Calculated properties

Task: estimate the VASP (PBEsol, Makov-Payne) result for HfO₂ monovacancy (3-fold coordinated site, Δμ(O) = −3 eV).
Answer: first-electron lattice relaxation energy E_rel 1.08 eV, U parameter of the defect centre 0.479 eV and E_bind 0.000 eV

Q: What does HSE06 give for complex of four-coordinated Cl with neighboring Sn and Al atoms in Y₂O₃ under Δμ(O) = −4 eV conditions?
A: The first-electron lattice relaxation energy E_rel is 1.42 eV, the optical depth of the first trapped electron is 3.41 eV and the U parameter of the defect centre is -0.536 eV.

Task: estimate the VASP (PBEsol, Makov-Payne) result for a fourfold-coordinated vacancy in ZrO₂ at Δμ(O) = −1.85 eV.
Answer: first-electron lattice relaxation energy E_rel 0.976 eV, optical depth of the first trapped electron 2.40 eV, U parameter of the defect centre 0.334 eV and E_bind 0.000 eV